First-principles data

Compound; Functional; Reactant Ag-P distance to the leaving group [Å]; Σ(Wiberg-Mayer bond orders) to the leaving ligand; Relaxed bond force constant k_relaxed for the bond that dissociates [N/m]; Total Bader charge of the departing ligand in the reactant complex [e]; Bond snapping energy (electronic, unrelaxed fragments) [kJ/mol]
the gas-phase reaction AgCl(PH3) → AgCl + PH3; PBE0-D3(BJ); 2.313; 0.47; 126; 0.25; 146